Calculated properties

We ran ωB97M-V//ωB97X-D3(BJ) on gaseous BMe2(NMe2) (name: (dimethylamino)dimethylborane) and found that its VIE is 8.98 eV.
When gaseous CMe (name: methylcarbon) is calculated with ωB97M-V//ωB97X-D3(BJ) (remark: not checked against measurements), the VIE is 8.62 eV, the adiabatic ionization energy is 8.34 eV, the VEA is 0.15 eV and the anion vertical detachment energy is 0.62 eV.
When gaseous FeS (name: iron monosulfide) is calculated with CCSD(T)//ωB97X-D3(BJ) (remark: not checked against measurements), the VIE is 7.97 eV and the VEA is 1.73 eV.
We ran ωB97M-V//ωB97X-D3(BJ) on gaseous SnEtCl3 (name: trichloro(ethyl)tin) (remark: not checked against measurements) and found that its VIE is 10.75 eV, its adiabatic ionization energy is 9.85 eV, its VEA is 0.21 eV, its electron affinity E(optimized neutral) − E(optimized anion) is 1.75 eV and its anion vertical detachment energy is 3.16 eV.
When gaseous Te(SiMe3)F (name: fluoro(trimethylsilyl)tellurium) is calculated with CCSD(T)//ωB97X-D3(BJ) (remark: not checked against measurements), the VIE is 8.30 eV, the adiabatic ionization energy is 8.04 eV, the VEA is 0.53 eV, the EA (adiabatic, to the rearranged anion) is 1.96 eV and the vertical detachment energy of the rearranged negative ion is 3.36 eV.
When gaseous IrOBr3 (name: tribromooxoiridium) is calculated with CCSD(T)//ωB97X-D3(BJ) (remark: not checked against measurements), the VIE is 9.56 eV, the adiabatic ionization energy is 9.54 eV and the VEA is 2.86 eV.
We ran r²SCAN-D4//ωB97X-D3(BJ) on gaseous YO(OH) (name: hydroxooxoyttrium) (remark: not checked against measurements) and found that its VIE is 8.52 eV, its adiabatic ionization energy is 8.00 eV, its VEA is 0.93 eV, its electron affinity E(optimized neutral) − E(optimized anion) is 1.02 eV and its anion vertical detachment energy is 1.06 eV.
We ran ωB97M-V//ωB97X-D3(BJ) on gaseous GaOF (name: fluorooxogallium) (remark: not checked against measurements) and found that its VIE is 10.71 eV, its adiabatic ionization energy is 10.48 eV, its VEA is 0.88 eV, its electron affinity E(optimized neutral) − E(optimized anion) is 1.76 eV and its anion vertical detachment energy is 2.84 eV.
When gaseous AlCl(NHtBu) (name: (tert-butylamido)chloroaluminium) is calculated with r²SCAN-D4//ωB97X-D3(BJ) (remark: not checked against measurements), the VIE is 7.99 eV, the adiabatic ionisation energy to the rearranged cation is 6.62 eV, the VEA is 1.03 eV, the electron affinity E(optimized neutral) − E(optimized anion) is 1.51 eV and the anion vertical detachment energy is 1.96 eV.
When gaseous ReMe3 (name: trimethylrhenium) is calculated with r²SCAN-D4//ωB97X-D3(BJ), the VIE is 6.40 eV.
We ran r²SCAN-D4//ωB97X-D3(BJ) on gaseous NI3 (name: nitrogen triiodide) (remark: this method's mean absolute error is over its lab check's limit) and found that its VIE is 8.48 eV.
When gaseous SbBr2 (name: antimony dibromide) is calculated with B2GP-PLYP-D3(BJ)//ωB97X-D3(BJ) (remark: not checked against measurements), the VIE is 8.08 eV, the adiabatic ionization energy is 8.05 eV and the VEA is 1.69 eV.